Calculated properties

HSE06-D3//r²SCAN+rVV10 gives adsorbed SiH4 on a bare monoclinic ZrO2 (-111) surface (coverage 0.75 per nm², reacted: split into SiH3 (on O) and H (on Zr), 1 Si-H bond opened) (remark: not checked against measurements; other products may be lower) an energy of reactive adsorption from the gas phase, negative for exothermic adsorption of -1.00 eV.

r²SCAN+rVV10 gives GeH4 adsorbed on bare Co(0001) (coverage 1.19 per nm², reacted: split into GeH (on Co) and 3 × H (on Co), 3 Ge-H bonds opened) (remark: this method missed its lab check) an energy of reactive adsorption from the gas phase, negative for exothermic adsorption of -3.04 eV.

HSE06-D3//r²SCAN+rVV10 predicts that hexafluoroacetylacetone (enol) adsorbed on β-Si3N4(0001) with 6.0 NH2 and 6.0 NH per nm² (coverage 0.67 per nm², reacted: split into C5HO2F6 (unbound) and H (on N), 1 O-H bond opened) (remark: not checked against measurements; other products may be lower) has an energy of reactive adsorption from the gas phase, negative for exothermic adsorption of -1.23 eV.

r²SCAN+rVV10 predicts that the Ge2H6 adsorption complex on clean Cu(111) (coverage 1.14 per nm², reacted: split into Ge2H5 (on Cu) and H (on Cu), 1 Ge-H bond opened) (remark: this method missed its lab check; other products may be lower) has an energy of reactive adsorption from the gas phase, negative for exothermic adsorption of -1.52 eV.

r²SCAN+rVV10 predicts that atomic F adsorbed on GaN(0001), with H on three in four of the top Ga atoms (coverage 0.95 per nm², reacted: on 1 Ga, H2 came loose from the slab, and in the surface 2 Ga-H bonds opened and 1 H-H bond formed) (remark: not checked against measurements; the slab has an unscreened polarization field; other products may be lower) has an energy of reactive adsorption from the gas phase, negative for exothermic adsorption of -3.47 eV.

rev-vdW-DF2//r²SCAN+rVV10 gives MeCHO adsorbed on Si(100)-(2×1), with one Cl on each dimer atom (coverage 0.85 per nm², reacted: its O on 1 Si, 1 of its C on 1 Si, inserted into a surface bond, and in the surface 1 Si-Si bond opened) (remark: not checked against measurements; other products may be lower) an energy of reactive adsorption from the gas phase, negative for exothermic adsorption of -0.91 eV.

rev-vdW-DF2//r²SCAN+rVV10 gives SiF4 adsorbed on bare Si0.5Ge0.5(100), with buckled dimers (p(2×2)) (coverage 0.82 per nm², reacted: split into SiF3 (on Ge) and F (on Si), 1 Si-F bond opened) (remark: the same calculation in r2SCAN+rVV10 missed its lab check; one random arrangement of the alloy; other products may be lower) an energy of reactive adsorption from the gas phase, negative for exothermic adsorption of -1.24 eV.

rev-vdW-DF2//r²SCAN+rVV10 predicts that Si2H6 on hydroxyl-covered rutile SnO2 (110) with μ1-OH and bridging OH densities of 4.7 and 4.7 nm⁻², respectively (coverage 0.78 per nm², reacted: split into 2 × SiH3 (on O), 1 Si-Si bond opened) (remark: not checked against measurements; electrons probably enter the slab's conduction band, so it's sensitive to the cell and method; depends on the slab's thickness; other products may be lower) has an energy of reactive adsorption from the gas phase, negative for exothermic adsorption of -1.77 eV.

r²SCAN+rVV10 gives methanol adsorbed on clean Ti(0001) (coverage 0.84 per nm², reacted: split into CH3O (on Ti) and H (on Ti), 1 O-H bond opened) (remark: this method missed its lab check; the slab's magnetism is unchecked; the slab's magnetism is probably much exaggerated; other products may be lower) an energy of reactive adsorption from the gas phase, negative for exothermic adsorption of -3.99 eV.

ωB97M-V//r²SCAN+rVV10 gives SiCl2 adsorbed on the hydroxylated monoclinic HfO2 (-111) surface (2.3 terminal OH/nm² and 2.3 bridging OH/nm²) (coverage 0.76 per nm², reacted: split into SiCl (on Hf and O) and Cl (on Hf), 1 Si-Cl bond opened) (remark: not checked against measurements; other products may be lower) an energy of reactive adsorption from the gas phase, negative for exothermic adsorption of -3.07 eV.

rev-vdW-DF2 gives HfCp2Me2 adsorbed on Mo(110), with half a layer of O in threefold hollows (2×1) (coverage 0.89 per nm², reacted: split into HfC11H13 (on O) and CH3 (on Mo), 1 Hf-C bond opened) (remark: not checked against measurements; other products may be lower) an energy of reactive adsorption from the gas phase, negative for exothermic adsorption of -1.95 eV.

HSE06-D3//r²SCAN+rVV10 predicts that HfI4/a-SiO2 with 4.1 surface Si-CH3 groups per nm² (coverage 0.69 per nm², reacted: split into HfI3 (on O) and I (on Si), 1 Hf-I bond opened) (remark: not checked against measurements; one small patch, and a learned potential made the glass; other products may be lower) has an energy of reactive adsorption from the gas phase, negative for exothermic adsorption of -1.55 eV.

HSE06-D3//r²SCAN+rVV10 gives trimethyl(pyrrolidino)silane adsorbed on hydroxylated anatase TiO2(001), with 4.7 terminal OH per nm² (coverage 0.78 per nm², reacted: SiC7H18N (with H from the surface, unbound)) (remark: not checked against measurements; the real surface's reconstruction is left out; other products may be lower) an energy of reactive adsorption from the gas phase, negative for exothermic adsorption of -1.53 eV.

ωB97M-V//r²SCAN+rVV10 predicts that HCl adsorbed at a hydroxylated wurtzite ZnO(0001) surface bearing 5.6 OH in bridging sites per nm² (coverage 0.92 per nm², reacted: split into Cl (on Zn) and H (on O), 1 Cl-H bond opened) (remark: not checked against measurements; the slab has an unscreened polarization field) has an energy of reactive adsorption from the gas phase, negative for exothermic adsorption of -2.36 eV.

vdW-DF2 gives GaEt3 adsorbed on bare CoSi2(111), ending in a Si-Co-Si trilayer (coverage 0.91 per nm², reacted: split into GaC4H10 (on Co and Si) and C2H5 (on Si), 1 Ga-C bond opened) (remark: not checked against measurements; other products may be lower) an energy of reactive adsorption from the gas phase, negative for exothermic adsorption of -1.70 eV.

rev-vdW-DF2 predicts that trisilylamine adsorbed on bare Rh(111) (coverage 1.01 per nm², reacted: split into Si3NH3 (on Rh) and 6 × H (on Rh), 6 Si-H bonds opened) (remark: the same calculation in r2SCAN+rVV10 missed its lab check) has an energy of reactive adsorption from the gas phase, negative for exothermic adsorption of -7.47 eV.

r²SCAN+rVV10 predicts that the HCOOH adsorption complex on clean Ru(0001) (coverage 0.99 per nm², reacted: split into CHO2 (on Ru) and H (on Ru), 1 C-H bond opened) (remark: this method missed its lab check; other products may be lower) has an energy of reactive adsorption from the gas phase, negative for exothermic adsorption of -1.62 eV.

r²SCAN+rVV10 predicts that SiMe3Cl adsorbed on W(110), with half a layer of O in threefold hollows (2×1) (coverage 0.88 per nm², reacted: split into SiC3H9 (on O) and Cl (on W), 1 Si-Cl bond opened) (remark: not checked against measurements; other products may be lower) has an energy of reactive adsorption from the gas phase, negative for exothermic adsorption of -1.80 eV.

RPBE-D3//r²SCAN+rVV10 gives SiMe2(NMe2)2 adsorbed on bare AlN(10-10) (coverage 1.08 per nm², reacted: split into SiC4H12N (on Al and N) and C2H6N (on Al), 1 Si-N bond opened) (remark: not checked against measurements; other products may be lower) an energy of reactive adsorption from the gas phase, negative for exothermic adsorption of -3.77 eV.

RPBE-D3//r²SCAN+rVV10 gives SiH3(NMe2) adsorbed on Ge(100)-(2×1), with one OH and one H on each dimer, and every OH on the same side of the row (coverage 0.78 per nm², reacted: SiC2H10NO (with OH from the surface, on Ge)) (remark: not checked against measurements; other products may be lower) an energy of reactive adsorption from the gas phase, negative for exothermic adsorption of -0.63 eV.

r²SCAN+rVV10 gives ClF3(ads) on bare cubic-phase TaN(100), distorted (coverage 0.65 per nm², reacted: split into Cl (on Ta) and 3 × F (on Ta), 3 Cl-F bonds opened) (remark: this method missed its lab check; the thin slab distorts; the surface is metastable, as it has a lower form) an energy of reactive adsorption from the gas phase, negative for exothermic adsorption of -15.83 eV.

RPBE-D3//r²SCAN+rVV10 predicts that AlEt3 adsorbed on bare β-Ga2O3(010) (coverage 0.73 per nm², reacted: split into AlC4H10 (on Ga and O) and C2H5 (on Ga), 1 Al-C bond opened) (remark: not checked against measurements; counts from the monomer, though the vapour can be largely dimers; the surface is metastable, as it has a lower form; other products may be lower) has an energy of reactive adsorption from the gas phase, negative for exothermic adsorption of -4.40 eV.

vdW-DF2 gives the SiCl4 adsorption complex on clean Ni(100) (coverage 1.04 per nm², reacted: split into SiCl (on Ni) and 3 × Cl (on Ni), 3 Si-Cl bonds opened) (remark: the same calculation in r2SCAN+rVV10 missed its lab check; other products may be lower) an energy of reactive adsorption from the gas phase, negative for exothermic adsorption of -2.89 eV.

rev-vdW-DF2 predicts that HCl adsorbed on the clean IrO2(110) surface (coverage 0.83 per nm², reacted: split into Cl (on Ir) and H (on O), 1 Cl-H bond opened) (remark: the same calculation in r2SCAN+rVV10 missed its lab check; the thin slab distorts; other products may be lower) has an energy of reactive adsorption from the gas phase, negative for exothermic adsorption of -2.67 eV.